Calculated properties

Crystal & Space group & System & Functional & Hf Bader charge q (ground state) [e] & Shift in the QTAIM atomic charge of Hf from its value in the defect-free crystal [e] \\
\hline
monoclinic HfO2 & P21/c & La on Hf's site next to interstitial H, charge 0, atom: Hf with 7 O at 2.05 to 2.18 Å, 2.7 Å from the defect & r²SCAN & 2.65 & 0.00 \\